Simulation summary

Within transition-state theory on optB88-vdW//r²SCAN+rVV10 (no better than guessing on published processes), the initial uptake of tetraisopropoxohafnium after the inhibitor acetylacetone (enol) (100 Pa; a layer with a one-molecule gap in each cell wherever it stays) on bare Cu(111) surface relative to amorphous SiO₂ with 4.1 OH nm⁻² (precursor partial pressure 10 Pa) (remark: r2SCAN+rVV10 missed its lab check on sticking probabilities; first steps on ideal surfaces, not a film's selectivity; one patch of a glass that a learned potential made; the slab has a lower form; this approach missed its lab check on selectivity; uptake on Cu(111) may be too low) is found to have an orders of magnitude by which uptake on Cu(111) is faster than on SiO₂ at 150 °C of 0.0.